Task: estimate the B2GP-PLYP-D3(BJ)//ωB97X-D3(BJ) result for Cu(O$_{2}$CH)$_{2}$(g) dissociating to Cu(O$_{2}$CH)(g) and O$_{2}$CH(g) (remark: not checked against measurements).
Answer: bond dissociation energy at 0 K 3.13 eV

Q: What does B2GP-PLYP-D3(BJ)//ωB97X-D3(BJ) give for Fe(CO)(NO)$_{2}$(g) dissociating to Fe(CO)(NO)(g) and NO(g) (remark: not checked against measurements)?
A: The bond dissociation energy at 0 K is 1.82 eV.

Task: estimate the B2GP-PLYP-D3(BJ)//ωB97X-D3(BJ) result for the gas-phase dissociation BClI2 → BClI + I (remark: not checked against measurements).
Answer: bond dissociation energy at 0 K 3.36 eV

Task: estimate the B2GP-PLYP-D3(BJ)//ωB97X-D3(BJ) result for the gas-phase dissociation Hf(CH2tBu)Cl3 → Hf(CH2tBu)Cl2 + Cl (remark: not checked against measurements).
Answer: bond dissociation energy at 0 K 5.44 eV

Task: estimate the ωB97M-V//ωB97X-D3(BJ) result for the gas-phase dissociation Mo(CO)4(PMe3) → Mo(CO)3(PMe3) + CO (remark: not checked against measurements).
Answer: bond dissociation energy at 0 K 1.56 eV

Q: What does PBE0-D3(BJ)//ωB97X-D3(BJ) give for TiCl(NH$_{2}$)(g) dissociating to TiCl(g) and NH$_{2}$(g) (remark: not checked against measurements)?
A: The bond dissociation energy at 0 K is 3.92 eV.

Q: What does B2GP-PLYP-D3(BJ)//ωB97X-D3(BJ) give for the gas-phase dissociation SiF(NMe2)3 → Si(NMe2)3 + F (remark: not checked against measurements)?
A: The bond dissociation energy at 0 K is 6.96 eV.

Q: What does PBE0-D3(BJ)//ωB97X-D3(BJ) give for the gas-phase dissociation V(OH)2 → V(OH) + OH (remark: not checked against measurements)?
A: The bond dissociation energy at 0 K is 5.00 eV.

Task: estimate the CCSD(T)//ωB97X-D3(BJ) result for F atom loss from gaseous XeF$_{3}$ to form XeF$_{2}$ (remark: not checked against measurements).
Answer: bond dissociation energy at 0 K 0.03 eV

Task: estimate the B2GP-PLYP-D3(BJ)//ωB97X-D3(BJ) result for the gas-phase dissociation SiMe(NMe2)3 → Si(NMe2)3 + CH3 (remark: not checked against measurements).
Answer: bond dissociation energy at 0 K 3.86 eV

Q: What does r2SCAN-D4//ωB97X-D3(BJ) give for the gas-phase dissociation AlCl3(OH2) → AlCl3 + H2O (remark: not checked against measurements)?
A: The bond dissociation energy at 0 K is 1.14 eV.

Q: What does CCSD(T)//ωB97X-D3(BJ) give for the gas-phase dissociation CoCl3 → CoCl2 + Cl (remark: not checked against measurements)?
A: The bond dissociation energy at 0 K is 1.82 eV.